Bi2SbAsSe3Te3, two-dimensional (2D) nanosheet / GGA-PBEsol / cell parameter a: 4.105 angstrom / unit cell dimension b: 7.133 angstrom / mean nearest-neighbor separation: 2.816 angstrom / thickness d from the bottommost to the topmost atom: 7.297 angstrom / distance from bismuth to the closest atom in its first coordination shell: 2.829 angstrom / longest Bi–neighbour distance in the first coordination sphere: 3.236 angstrom
trigonal SnSi3C2Ge2 (P3m1, No. 156), -1% biaxial strain in the (0001) plane / LDA / cell parameter a: 3.531 angstrom / c-axis lattice parameter: 24.02 angstrom / density: 4.765 g/cm^3 / mean nearest-neighbor separation: 2.057 angstrom / distance from germanium to the closest atom in its first coordination shell: 2.268 angstrom / longest Ge–neighbour distance in the first coordination sphere: 2.377 angstrom
rhombohedral Li7TaO6 (R3, No. 146), +4.5% uniaxial strain along [0001] / LDA / cell parameter a: 5.370 angstrom / c-axis lattice parameter: 15.04 angstrom / density: 4.317 g/cm^3 / mean nearest-neighbor separation: 1.887 angstrom / distance from lithium to the closest atom in its first coordination shell: 1.827 angstrom / longest Li–neighbour distance in the first coordination sphere: 2.059 angstrom
GeSiCSn (Pmm2), at 4.5 GPa / GGA-PBEsol / cell parameter a: 3.191 angstrom / unit cell dimension b: 3.920 angstrom / c-axis lattice parameter: 5.456 angstrom / density: 5.631 g/cm^3 / mean nearest-neighbor separation: 2.085 angstrom
rhombohedral Cd2AsCl (R3m, No. 160), -1.2% biaxial strain in the (0001) plane / GGA-PBEsol / cell parameter a: 4.363 angstrom / c-axis lattice parameter: 20.70 angstrom / density: 4.895 g/cm^3 / mean nearest-neighbor separation: 2.589 angstrom / distance from chlorine to the closest atom in its first coordination shell: 2.757 angstrom / longest Cl–neighbour distance in the first coordination sphere: 2.973 angstrom
monoclinic Hg3S2Se (C2, No. 5) / PBE+D3(BJ) / cell parameter a: 7.346 angstrom / unit cell dimension b: 4.177 angstrom / c-axis lattice parameter: 9.594 angstrom / density: 8.404 g/cm^3 / mean nearest-neighbor separation: 2.438 angstrom / conventional-cell β: 90.83 degrees
Ga4Al3PAs6 (R3m), at 6 GPa / GGA-PBEsol / cell parameter a: 3.895 angstrom / c-axis lattice parameter: 66.76 angstrom / density: 4.773 g/cm^3 / mean nearest-neighbor separation: 2.377 angstrom / distance from phosphorus to the closest atom in its first coordination shell: 2.319 angstrom / longest P–neighbour distance in the first coordination sphere: 2.356 angstrom
monoclinic NbPtS4 (P2/m, No. 10), at 0.5 GPa / PBE+D3(BJ) / cell parameter a: 5.380 angstrom / unit cell dimension b: 3.488 angstrom / c-axis lattice parameter: 5.932 angstrom / density: 6.210 g/cm^3 / mean nearest-neighbor separation: 2.421 angstrom / distance from niobium to the closest atom in its first coordination shell: 2.438 angstrom